First-principles data

- monoclinic ZrO2 in P21/c, Ga on Zr's site, charge -1, atom: Zr with 7 O at 2.06 to 2.30 Å, 3.5 Å from the defect: PBEsol ΔSCF on r2SCAN geometries (remark: such values missed their lab check, which had only other elements) core-level Zr 3d binding-energy shift (relative to the perfect crystal) -0.35 eV
- amorphous ZrO2/amorphous Al2O3 heterostructure, Zr atom (bonded to 5 O at 1.97 to 2.26 Å and 1 H at 1.97 Å; bonded to the added H; 0.9 Å into the amorphous ZrO2 from the interface) at interstitial H (charge -1; 0.1 Å into the amorphous Al2O3 from the interface) in a stack: HSE06 ΔSCF (remark: atoms' shifts narrowly missed their lab check; one small model of the interface) core-level Zr 3d binding-energy shift (relative to the mean line inside the amorphous ZrO2 without the defect) -0.41 eV
- HZO in No. 7, F(O)–F(O) pair, polar orthorhombic phase, Hf and Zr in alternate (001) planes, charge -2, on the O site with 2 Zr at 2.04 to 2.16 Å and 1 Hf at 2.13 Å and the O site with 2 Zr at 2.03 to 2.16 Å and 1 Hf at 2.13 Å, atom: Zr with 6 O at 2.20 to 2.88 Å and 2 F at 2.20 to 2.31 Å, 2.2 Å from the defect: r2SCAN ΔSCF (remark: such values missed their lab check, which had only other elements) core-level Zr 3d binding-energy shift (relative to the perfect crystal) -2.64 eV, initial-state part of the Zr 3d shift (relative to the perfect crystal) -1.46 eV, final-state (screening) part of the Zr 3d shift (relative to the perfect crystal) -1.18 eV
- monoclinic hafnia, Zr(Hf)–O(i) pair, charge 0, on the O site with 3 Hf at 2.04 to 2.14 Å, atom: Zr with 8 O at 2.08 to 2.31 Å, part of the defect: PBEsol ΔSCF on r2SCAN geometries (remark: such values missed their lab check, which had only other elements) core-level Zr 3d binding-energy shift (relative to Zr on Hf's site at charge 0) 0.21 eV